Within r²SCAN, the Si-terminated fluorite NiSi2(111) / 7 atomic planes of Ti-terminated rock-salt TiN(111) / Si-terminated fluorite NiSi2(111) junction (listed from the bottom up, matched at 7:12:7 surface cells, strained by up to 1.9%, each crystal's close-packed rows turned from the last one's by 11° then 11°, the two leads twinned) (remark: an idealized interface) is found to have a net Q<sub>Bader</sub>/A of the bottom NiSi<sub>2</sub> of -5.6 e/nm², an areal Bader charge density of the TiN of 11.2 e/nm² and an areal net Bader charge of the upper NiSi<sub>2</sub> of -5.5 e/nm².